Calculated properties

Q: What does B2GP-PLYP-D3(BJ)//ωB97X-D3(BJ) give for gaseous Ru(CO)2(NH3) (name: amminedicarbonylruthenium) (remark: not checked against measurements)?
A: The IP_vert is 7.10 eV, the adiabatic IP is 7.03 eV, the EA (vertical) is 0.45 eV, the adiabatic electron affinity is 0.66 eV and the E(neutral) − E(anion) at the anion's equilibrium geometry is 0.76 eV.

Task: estimate the LAK result for Lu2Mo2C3 (C2/m) (r2SCAN structure, axes b < c < a).
Answer: mean Fermi velocity v$_F$ 4.26 ×10⁵ m/s

Q: What does LAK on r2SCAN geometries give for a Ga atom (bonded to 4 O; 3.37 Å from the defect) at interstitial H (charge +1; as a hydroxyl; nearest metals Zn at 2.5 Å, In at 2.6 Å, Ga at 2.6 Å, In at 3.3 Å and Ga at 3.4 Å) in amorphous phase of In-Ga-Zn-O with 4:2:3 cation stoichiometry (remark: such values missed their lab check; a learned potential made the glass; includes a lasting rearrangement of the glass)?
A: The ⁷¹Ga C_Q is -21.6 MHz.

Q: What does LAK with a full core hole on r2SCAN geometries give for an O atom (neighbours Ga at 1.87 Å (which has 5 O), Ga at 1.89 Å (5 O), Ga at 1.89 Å (4 O); 2.71 Å from the defect) at an O vacancy (charge +2; the missing O was bonded to 3 Ga; nearest metals Ga at 1.9 Å, Ga at 2.1 Å, Ga at 2.3 Å, Ga at 3.0 Å and Ga at 3.1 Å) in Ga$_2$O$_3$ in the amorphous phase (1 eV broadening, energy scale calibrated to ZnO's measured peak) (remark: such values missed their lab check; a learned potential made the glass; includes a lasting rearrangement of the glass)?
A: The oxygen K-edge XAS onset (0.25 Mb cross-section threshold) is 532.88 eV, the spectral centroid E$_c$ of the oxygen K-edge absorption in the range 528 to 548 eV is 539.11 eV, the oxygen K-edge absorption peak energy (1st of 3 peaks) is 534.9 eV, the absorption peak position E$_{peak}$ at the O K edge (peak 2 of 3) is 541.0 eV and the O K-edge absorption peak energy (3rd of 3 peaks) is 546.8 eV.

Q: What does rev-vdW-DF2 give for MoO$_2$(CH$_3$)Cl on Mo(321)?
A: The minimum Mo(ads)-Mo(surf) bond distance is 2.62 Å, the shortest interfacial C–Mo bond, adsorbate C to surface Mo is 2.49 Å, the shortest interfacial H–Mo bond, adsorbate H to surface Mo is 2.04 Å, the shortest interfacial Cl–Mo bond, adsorbate Cl to surface Mo is 2.49 Å, the shortest interfacial O–Mo bond, adsorbate O to surface Mo is 1.97 Å and the r(Mo–C) within the adsorbate is 2.19 Å.

Task: estimate the HSE06 hybrid DFT result for a substitutional bromine atom in diamond cubic Si (Fd$\bar{3}$m).
Answer: (0/+1) defect level above the top of the valence band 0.92 eV and (0/+1) defect level below the bottom of the conduction band 0.22 eV

Task: estimate the HSE06 hybrid DFT result for oxygen vacancy with incorporated sulfur near the interface of amorphous SiO$_2$ on amorphous InGaZnO$_4$, model 2 (0.4 Å into the amorphous SiO2 from interface 1) (remark: one site in one model; includes a wider rearrangement of the stack; not checked against measurements).
Answer: dissociation energy for release of a free S atom, defect charge q = +2 in both initial and final states 3.34 eV, dissociation energy for release of a free S atom, defect charge q = +1 in both initial and final states 3.58 eV, dissociation energy for release of a free S atom, defect charge q = 0 in both initial and final states 4.21 eV, sulfur binding energy (positive when bound, relative to the free atom) for E$_F$ at the top of the valence band of amorphous InGaZnO$_4$ 4.51 eV, binding energy of S relative to a free S atom (positive if bound), Fermi level at midgap of amorphous InGaZnO$_4$ 3.74 eV and binding energy of S relative to a free S atom (positive if bound), Fermi level at the CBM of amorphous InGaZnO$_4$ 4.21 eV

Task: estimate the LAK on r2SCAN geometries result for a Zn atom (bonded to 4 O; 2.51 Å from the defect) (the lower in coupling of 2 such) at interstitial H (charge -1; as a hydroxyl; nearest metals Zn at 2.5 Å, Zn at 2.5 Å, Zn at 2.6 Å, Zn at 2.6 Å and Zn at 3.1 Å) in a-GaZnO (Ga:Zn = 1:5) (remark: such values missed their lab check; a learned potential made the glass; metals trap two of the electrons, and in HSE06 such forms are almost never as stable as charge +1; includes a lasting rearrangement of the glass).
Answer: ⁶⁷Zn C_Q -19.0 MHz

Q: What does r2SCAN meta-GGA give for the hcp Ru(0001) / C11b Re2Al(103) junction (listed from the bottom up, matched at 18:6 surface cells, strained by up to 2.8%, close-packed rows parallel) (remark: an idealized interface; a lower structure may exist)?
A: The interplanar distance across the Ru/Re$_2$Al interface (Ru lower, Re$_2$Al upper) is 2.21 Å, the nearest-neighbour Ru–Al distance from the lower Ru to the upper Re$_2$Al is 2.55 Å and the nearest-neighbour Ru–Re distance from the lower Ru to the upper Re$_2$Al is 2.54 Å.

Task: estimate the rev-vdW-DF2 with HSE06 band edges result for a tungsten dopant on a zirconium site in ordered Hf$_{0.5}$Zr$_{0.5}$O$_2$ (P$\bar{1}$) (an ordered alloy, with the pure elements as reservoirs) (remark: not checked against measurements).
Answer: defect formation energy E^f for a mid-gap Fermi level 4.71 eV and most stable charge state with the Fermi level at midgap 2 e

Q: What does r2SCAN+rVV10 give for the reaction O-H* + HfI4 → O-HfI3* + HI at a full inhibitor layer of butylphosphonic acid (bound by BuPO3H2 + OH* → PC4H10O3* + H2O; 3.3 per nm²), less one molecule per cell, on amorphous HfO2 with 6.7 OH per nm² (1.19 nm² cell) (remark: not checked against measurements; one patch of a glass that a learned potential made)?
A: The reaction energy from the separated reactants to the separated products is -0.26 eV.

Q: What does GGA-PBEsol give for a substitutional ruthenium atom in fcc Au?
A: The local magnetic moment on the solute atom is 0.0 μ_B and the change in total magnetic moment due to the defect is 0.0 μ_B.